With LDA, we obtain for In2NCl (Pmn21) a reciprocal of the direction-averaged inverse hole effective mass of 0.590 m0. With PW91, we obtain for Y4Hf3ZrO14 (R-3m) (remark: doubtful) a reciprocal of the direction-averaged inverse hole effective mass of 0.783 m0.